crystal  symmetry  case  theory  remark  result
BaAgScS3  Pnma  Ag on the Ba site, in the growth that favours it most  r²SCAN with HSE06 band edges  -  midgap formation energy 0.30 eV
BaAg6F12  R-3m  (0001) surface, ending in BaAg6F12 over BaAg6F12  DFT (r2SCAN)  -  E_vac − EF 5.85 eV
NaBS2  R-3c  Cl incorporated on the S sublattice, site 18e at 0.24 0 0.25  r²SCAN with HSE06 band edges  further charges may be stable  free-to-bound emission linewidth at room temperature (hole capture in charge state 0) 0.57 eV
La2ScAlS6(1 0 -1) slab  P2_1/c  top layer S, then S and S, from the bulk band edges  DFT (r2SCAN)  -  CBM depth below vacuum 3.74 eV
CaZn2Ge2(1 1 2) slab  I4/mmm  top layer Ge, then CaZn2  DFT (r2SCAN)  -  γ_surf 0.64 J/m2
TbCrTeO6(10-10) slab  P-31c  top layer Cr (out of CrTe), then a half layer of O, a half layer of O, Te (out of CrTe) and Tb2O4  r²SCAN+U  4f moments left out  atom-projected moment m of the Cr atoms closest to the surface 2.29 Bohr magnetons
BaCa(CO3)2  P321  O vacancy, site 6g at 0.19 0.51 0.64  r²SCAN with HSE06 band edges  further charges may be stable  no-phonon line energy for electron trapping by the defect in charge state +1 3.74 eV; relaxation energy for electron capture in charge state +1 1.95 eV; avg. phonon energy (e⁻ capture at q = +1) 99 meV; classical electron capture barrier for charge state +1 0.41 eV; PL peak position for radiative electron capture by the +1 charge state 1.79 eV; 300 K emission peak width (FWHM) for capture of a CBM electron by the +1 charge state 1.06 eV
GdTi6Sn4(10-11) slab  R-3m  top layer Gd, then TiSn and, on the other side, top layer TiSn, then Sn  DFT (r2SCAN)  -  averaged surface energy E_surf 1.46 J/m2; average tensile surface stress (τ11 + τ22)/2 1.3 N/m